First-principles data

Formula	Space group	Functional	Colour CIELAB (L*)	Colour CIELAB (a*)	Colour CIELAB (b*)	Colour CIELAB (C*)
TbMn2Si2	I4/mmm, tetragonal	r²SCAN	75	-1	4	4
MgNiZn	Imma	r²SCAN	77	6	-4	7
Y2In3Si2	C2/m	r²SCAN	82	0.00	0.00	0.00
La5RhTe4	I4/mmm	r²SCAN+rVV10	55	5	-7	8
Cs2LiTlBi2	Ibam, orthorhombic	r²SCAN+rVV10	65	-2	0.00	2
Sc5Cu2Ga5	C2/m, monoclinic	r²SCAN	78	0.00	0.00	1
LaRhS	P-6m2	r²SCAN	74	-1	7	7
La2Au3Al4Si2	Cmmm, orthorhombic	r²SCAN	74	0.00	3	3
InGa4Bi	F-43m	r²SCAN	96	0.00	0.00	0.00
NiRuIr	Ama2, orthorhombic	r²SCAN	87	2	1	2
Y6Sb3As2Te	C2/m	r²SCAN+rVV10	67	1	1	1
TiWTc	Cmcm, orthorhombic	r²SCAN	80	1	0.00	1
Rb2TlTeS	P21/m, monoclinic	r²SCAN+rVV10	48	1	-7	7
LaIrPH	P4/nmm	r²SCAN	73	1	3	3
YZr2Ni	P4mm, tetragonal	r²SCAN	80	2	0.00	2
CaAu8Al2	C2/m	r²SCAN	86	-1	4	4
SrLa2Zn2Ga2	R-3m, rhombohedral	r²SCAN	85	-3	2	4
ZrTiRh2	P4/mmm	r²SCAN	78	1	8	8
Ag2CdGeTe2Se2	Fmm2	r²SCAN+rVV10	58	4	-5	6
LaRu2IrB2	Cmmm, orthorhombic	r²SCAN	73	4	2	4
CeRh2Sn	Amm2, orthorhombic	r²SCAN	80	-1	0.00	1
BaCaCuGe3	Fmmm, orthorhombic	r²SCAN	72	-1	-1	1
Sc3Pt12Al	P4/mmm, tetragonal	r²SCAN	81	-2	-4	4
BaCuIn2Ge	I4mm, tetragonal	r²SCAN	80	0.00	-2	2